DFT results

GaSb by PBE -> V/N 30.1 A^3/atom
GePSe3 (P21/c) by PBE -> direction-averaged hole mass m$_{h}$ (harmonic mean) 1.018 m₀
InHF$_{2}$ (P4/mmm, tetragonal), biaxially strained by -1.6% in the (001) plane by PBEsol+D3(BJ) -> direction-averaged hole mass m$_{h}$ (harmonic mean) 0.554 m₀, strain-induced change in total energy 7.779 meV atom⁻¹, mean in-plane stress σ$_{∥}$ (positive = tensile) -4.579 GPa
Sn$_{2}$SSe (Pmc2$_{1}$, orthorhombic) by rVV10 -> incompressibility 30 GPa
GeSiO$_{4}$ (C222$_{1}$, orthorhombic) by WC -> conduction-band effective mass 0.55 m₀
CaSrPI (P4/mmm, tetragonal) by WC -> average DOS within approximately ±0.2 eV of the Fermi level 0.124 states/eV per atom, Hill-averaged shear modulus G$_{H}$ 24.15 GPa, Young's modulus E in the Hill approximation 60.46 GPa, elastic modulus C$_{11}$ 63.27 GPa, elastic modulus C$_{12}$ 35.46 GPa, elastic modulus C$_{13}$ 10.85 GPa
AlGa$_{7}$P$_{8}$ (P3m1, trigonal) by RPBE -> V/N 21.8 A^3/atom
Al$_{2}$InSc$_{3}$N$_{6}$ (P3m1, trigonal), pressurized to 8 GPa by PET-OMAD-S (machine-learned potential) -> lowest zone-center optical phonon frequency (negative if imaginary) 95.60 1/cm
PbSnSSe, nanosheet, +1.5% in-plane biaxial strain by LDA (remark: doubtful) -> conduction-band effective mass 0.18 m₀
CuAlSb4O12 (P2/m) by PBEsol (remark: doubtful: it includes the strain energy of another functional's geometry) -> ΔE$_{f}$ -1.28 eV/atom
SrAu$_{4}$P$_{2}$ (R-3m, rhombohedral) by MACE-MPA-0 (machine-learned potential) -> Hill-averaged shear modulus G$_{H}$ 9.27 GPa, Young's modulus E in the Hill approximation 26.60 GPa, elastic modulus C$_{11}$ 80.10 GPa, elastic modulus C$_{12}$ 63.59 GPa, elastic modulus C$_{13}$ 57.99 GPa, elastic modulus C$_{33}$ 89.56 GPa
HfSeN$_{2}$S (I-4m2, tetragonal) by PET-OMat-S (machine-learned potential) -> V/N 15.9 A^3/atom
TiO$_{2}$ (Fd-3m, cubic) by r²SCAN (remark: doubtful) -> direction-averaged hole mass m$_{h}$ (harmonic mean) 1.347 m₀; vs experiment: TiO2 (anatase, I41/amd): hole mass 0.8 m_e (298 K)
ScNbCl8 (P2) by SevenNet-l3i5+D3(BJ) (machine-learned potential) -> Hill-averaged shear modulus G$_{H}$ 6.70 GPa, Young's modulus E in the Hill approximation 16.76 GPa
PdFeAs$_{2}$Se$_{2}$ (P2$_{1}$, monoclinic), pressurized to 10 GPa by PBE0 -> calculated direct band gap 2.081 eV
ScGaLu$_{2}$O$_{6}$ (P-6m2, hexagonal) by LDA -> ΔE$_{f}$ -3.49 eV/atom
hexagonal GaP, under uniaxial strain of -1% in the [11-20] direction by SevenNet-0+D3(BJ) (machine-learned potential) -> strain-induced change in total energy 0.517 meV atom⁻¹, applied uniaxial stress (σ > 0 for tension) -0.831 GPa
In$_{2}$BAlN$_{4}$ (Cm, monoclinic) by PBE -> mean bond length between the B site and its 4 nearest neighbours 1.725 Å
AuSe$_{2}$NbO$_{7}$ (Cmcm, orthorhombic) by MACE-MPA-0+D3(BJ) (machine-learned potential) -> lowest zone-center optical phonon frequency (negative if imaginary) -139.0 1/cm
Li$_{7}$NaO$_{4}$ (Cm, monoclinic), +1% biaxial strain in (010), no Poisson relaxation by revTPSS -> conduction-band effective mass 0.60 m₀
Al$_{2}$GaPAs$_{2}$ (P3m1, trigonal), +2% biaxial strain in (0001), no Poisson relaxation by PBEsol+D3 -> calculated direct band gap 1.104 eV
Ti$_{3}$CN$_{2}$ (P-3m1, trigonal) by PBE -> V/N 9.8 A^3/atom
Nb$_{4}$TaHfN$_{6}$ (Pm, monoclinic), [010] axis strained by -3.6%, remaining dimensions unchanged by PBEsol (remark: doubtful: it relaxed to a cell whose proportions differ from the given one's by over 8%) -> calculated band-gap energy 0.00 eV
IrPdNi2Si4 (Pm), +1% biaxial strain in the (010) plane by SCAN -> average DOS within approximately ±0.2 eV of the Fermi level 0.261 states/eV per atom